* bare Ru(0001) surface, reaction Ru(EtCp)2 → C14H17Ru* + H* (by C-H scission; Ru(EtCp)2 = bis(ethylcyclopentadienyl)ruthenium) at a full inhibitor layer of benzenethiol (bound by PhSH → C6H5S* + ½ H2; 1.9 per nm²), less one molecule per cell,, 1.57 nm² supercell, gas pressure 10 Pa: transition-state theory on r2SCAN+rVV10 (remark: not checked against measurements; an unconfirmed saddle; the inhibitors move aside, over an unknown barrier; with estimated vibrations) activation energy for reaction out of the adsorbed state from the Arrhenius equation at 250 °C 0.68 eV, log10(A / s⁻¹) for the reaction from the adsorbed state at 250 °C 13.1, lg(k/s⁻¹) for the reaction starting from the adsorbed state, 250 °C 6.6, log10(k_−1/s⁻¹) for the reverse step at 250 °C 6.3, log10 of the reaction probability at 250 °C 0.0
* non-crystalline HfO₂ with 6.7 surface OH groups per square nanometer, reaction O-H* + Hf(NMe2)4 → O-Hf(NMe2)3* + HNMe2 (Hf(NMe2)4 = tetrakis(dimethylamido)hafnium) at a full inhibitor layer of dichlorodimethylsilane (bound by SiMe2Cl2 + H* → SiC2H6Cl* + HCl; 3.3 per nm²), lateral cell area: 1.19 nm²: HSE06-D3(BJ)//r2SCAN+rVV10 (remark: not checked against measurements; a surface atom is drawn up, over an unknown barrier; one patch of a glass that a learned potential made) reaction energy before product desorption, relative to the separated reactants 0.90 eV, ΔEr for non-interacting reactants going to non-interacting products 1.25 eV
* methylated amorphous SiO2 (a model of SiOCH), with 2.8 Si-CH3 and 1.4 OH per nm², reaction CCTBA → Co2(CO)5(C6H10)* + CO (CCTBA = dicobalt hexacarbonyl tert-butylacetylene) at a full inhibitor layer of (dimethylamino)trimethylsilane (bound by SiMe3(NMe2) + H* → SiC3H9* + C2H7N; 0.7 per nm²), 1.45 nm² cell: optB88-vdW//r2SCAN+rVV10 (remark: not checked against measurements; its electronic state is in doubt; one patch of a glass that a learned potential made; the slab may have a lower form) reaction energy before product desorption, relative to the separated reactants 0.80 eV, ΔEr for non-interacting reactants going to non-interacting products 1.14 eV
* Si(100)-(2×1), with one NH2 and one H on each dimer, and every NH2 on the same side of the row, MoCl5 adsorbed on a full inhibitor layer of butanethiol (bound by BuSH + NH2* → C4H9S* + NH3; 3.4 per nm²), less one molecule per cell,, 1.18 nm² cell: r2SCAN+rVV10 closest approach of the molecule's Mo to any inhibitor S atom 2.64 Å, height of the precursor Mo atom above the topmost heavy atom of the undisturbed layer -1.0 Å
* bare W(110) surface, reaction C8H20NSi* + H2O → SiMe2(nBu)(NMe2) + OH* at a full inhibitor layer of butyl(dimethylamino)dimethylsilane (bound by SiMe2(nBu)(NMe2) → SiC8H20N* + ½ H2; 2.0 per nm²), lateral cell area: 1.48 nm²: RPBE//r2SCAN+rVV10 (remark: r2SCAN+rVV10 missed its lab check on layers' densities and losses) reaction energy before product desorption, relative to the separated reactants -0.55 eV, ΔEr for non-interacting reactants going to non-interacting products -2.03 eV, desorption energy E_des of the gas-phase product -1.49 eV
* bare Cu(111), reaction C8H18O3P* + H2 → OctPO3H2 + H* at a full inhibitor layer of octylphosphonic acid (bound by OctPO3H2 → PC8H18O3* + ½ H2; 5.4 per nm²), 1.48 nm² cell: RPBE//r2SCAN+rVV10 (remark: r2SCAN+rVV10 missed its lab check on layers' densities and losses) reaction energy before product desorption, relative to the separated reactants 0.48 eV
* clean TiN(100) surface, dicarbonyl(cyclopentadienyl)(ethyl)ruthenium adsorbed on a full inhibitor layer of acetic acid (bound by AcOH → C2H3O2* + ½ H2; 5.6 per nm²), lateral cell area: 1.78 nm²: r2SCAN+rVV10 (remark: not checked against measurements) ΔE_ads for the molecularly adsorbed state (negative = stable) -0.47 eV
* amorphous WO3 with 4.1 OH per nm² (a model of tungsten's native oxide), carrying the product of O-H* + Ru(acac)2(CO)2 → O-Ru(acac)(CO)2* + Hacac, H2 adsorbed, 1.46 nm² cell: optB88-vdW//r2SCAN+rVV10 (remark: not checked against measurements; one patch of a glass that a learned potential made; the precursor's own reaction is doubtful) ΔE_ads for the molecularly adsorbed state (negative = stable) -0.11 eV
* wurtzite-structure (B4) CoO(0001) with 5.7 bridging OH per nm², standing in for the native oxide of cobalt, reaction [C6H6N]* + MoO2Cl2 → Cl* + [C6H6N]MoO2Cl at a full inhibitor layer of aniline (bound by aniline + OH* → C6H6N* + H2O; 3.6 per nm²), less one molecule per cell,, 1.40 nm² supercell, gas pressure 10 Pa: transition-state theory on HSE06-D3(BJ)//r2SCAN+rVV10 (remark: not checked against measurements; other bonds change too; with estimated vibrations) Arrhenius desorption energy E_des of the gaseous product, T = 400 °C 1.41 eV, log10 of the rate coefficient for desorption of the gaseous product in s⁻¹ at 400 °C 8.2